Computed values

## a-InGaZnO4 (low density, 5.53 g/cc), O atom (bonded to 1 In and 2 Ga; 3.75 Å from the defect) at interstitial H (charge -1; as H on metal; nearest metals In at 1.9 Å, In at 2.0 Å, In at 3.6 Å, In at 3.7 Å and In at 3.7 Å)
LAK on r²SCAN geometries results
remark: such values missed their lab check; a learned potential made the glass; usually not the lowest form at this charge
¹⁷O quadrupole coupling constant (C_Q): 4.96 MHz